Computed values

DFT-HSE06 gives the W(Hf)-Ba(Hf) associate in monoclinic hafnium dioxide (charge +1, spin 1/2, about C1 symmetry, nucleus: Hf with 7 O at 2.00 to 2.79 Å, 2.79 Å from the atom with the most spin) (remark: a lower, rearranged state exists; the isotropic part lacks core polarization) a ¹⁷⁷Hf principal hyperfine coupling constant (smallest in magnitude) of -13.7 MHz, an intermediate-magnitude principal value of the ¹⁷⁷Hf hyperfine tensor of -14.6 MHz and a ¹⁷⁷Hf principal hyperfine coupling constant (largest in magnitude) of -14.9 MHz.